Calculated properties

orthorhombic calcium titanium oxide (Pnma) was studied in r2SCAN, where its average polar optical phonon energy ħω_po equals 89 meV and its mean phonon energy equals 43 meV.